{"formula": "alpha-tin", "sg": "Fd-3m, No. 227", "case": "(311) slab, 12.0 Å film, hydrogen-capped", "xc": "r2SCAN+SOC", "CBM depth below vacuum [eV]": 4.3}
{"formula": "L21 Co2MnGa", "case": "(110) slab, 6.0 Å film", "xc": "DFT (PBEsol)", "net magnetization [μB/atom]": 1.1}